Simulation summary

crystal, case, method, remark, average magnitude of the ¹¹⁵In quadrupole coupling constant C_Q over all In atoms [MHz], mean absolute ¹¹⁵In C_Q of the 8 InO5 sites [MHz], mean absolute ¹¹⁵In C_Q of the 15 InO6 sites [MHz]
amorphous InGaZnO4, "24 In atoms, defect-free, quenched sample 8", LAK on r2SCAN geometries, "such values missed their lab check, which had only other elements; a learned potential made the glass", 226, 271, 195